α-cristobalite SiO2(101) with 4.9 single silanols per nm², band of the antisymmetric C-H stretch of CH3 bonded to N (the lower in wavenumber of 2 such; 5 modes per cell) at the reacting site after the step La-O-H* + Hf(NMe2)4 → La-O-Hf(NMe2)3* + HNMe2 (earlier: LaCp3 binds at O-H and loses Cp as CpH, then H2O replaces the grafted group's Cp with OH, releasing CpH (twice)), 1.6 nm² cell
functional: r²SCAN+rVV10
remark: such values missed their lab check in r2SCAN+rVV10; other bonds also changed, which the equation doesn't show; the product may have lower forms
position of the band's lowest-lying mode in the harmonic approximation: 2957 cm⁻¹
maximum harmonic wavenumber among the band's modes: 2983 cm⁻¹